Simulation summary

With r2SCAN+rVV10, we obtain for a bilayer of GaSe-type GaInS2 (S-Ga-In-S from the bottom) on PtSe2 with its upper layer shifted 5/6 of the cell's long diagonal from AbC CbbC stacking (sites lettered from the bottom, anions in capitals, strained to a common lattice, AbC AccA is at 1/3) (remark: not checked against measurements) an energy relative to AbC AccA stacking of 51.56 meV per unit cell, a vdW gap d<sub>vdW</sub> (atomic plane to atomic plane) of 3.538 Å and a Δφ (electrostatic potential in vacuum, above minus below) of -342.8 mV.
With r2SCAN+rVV10, we obtain for an antiparallel bilayer of GaSe-type AlS on HfS2 in AbC BaaB stacking (sites lettered from the bottom, anions in capitals, strained to a common lattice) (remark: not checked against measurements) an energy relative to AbC AccA stacking of 10.19 meV per unit cell, a vdW gap d<sub>vdW</sub> (atomic plane to atomic plane) of 3.209 Å, a Δφ (electrostatic potential in vacuum, above minus below) of 17.0 mV, an ω<sub>shear</sub> (rigid layers) of 14.6 1/cm, a rigid-layer breathing mode frequency of 34.5 1/cm and an electron transfer from the bottom layer to the top layer of -0.35 ×10¹² cm⁻².